Calculated properties

gold dioxide (space group I4_1/amd), (001) facet, thickness t = 7.1 Å
functional: PBEsol
mean distance to the nearest neighbour: 2.086 Å
distance between the film's outermost nuclei: 5.718 Å
shortest distance between two atoms: 2.034 Å

TaNbC2 (space group P-6m2), (11-20) facet, thickness t = 7.6 Å
functional: PBE
mean distance to the nearest neighbour: 2.143 Å
distance between the film's outermost nuclei: 5.980 Å
shortest distance between two atoms: 2.033 Å

zirconium dodecaboride (space group Fm-3m), (001) facet, thickness t = 11.1 Å
functional: PBEsol
mean distance to the nearest neighbour: 1.745 Å
distance between the film's outermost nuclei: 9.726 Å
shortest distance between two atoms: 1.639 Å

In2Ga2SSe3 (space group Cm), sheet, 2 layers
functional: r2SCAN+D3(BJ)
mean distance to the nearest neighbour: 2.509 Å
height between the outermost atoms: 13.32 Å
mean spacing of the layers: 8.201 Å

SrCa2F6 (space group Immm), (110) surface, 9.8 Å film
functional: PBE
mean distance to the nearest neighbour: 2.392 Å
distance between the film's outermost nuclei: 8.106 Å
shortest distance between two atoms: 2.360 Å

BaSrO2, (11-20) film, about 8 Å thick ({110} on the underlying cubic axes), with Mg for the outermost Ba
functional: PBE
mean distance to the nearest neighbour: 2.192 Å
height between the outermost atoms: 5.722 Å
distance from a replaced site to the nearest atom of the rest of the film: 1.928 Å

SnIn (space group C2/m), (010) facet, thickness t = 8.4 Å
functional: PBEsol
mean distance to the nearest neighbour: 3.205 Å
distance between the film's outermost nuclei: 6.590 Å
shortest distance between two atoms: 3.135 Å

Ge2BiSb3Te8 (space group Pm), isolated sheet, 2 ML
functional: rev-vdW-DF2
mean distance to the nearest neighbour: 2.980 Å
height between the outermost atoms: 25.09 Å
mean spacing of the layers: 13.94 Å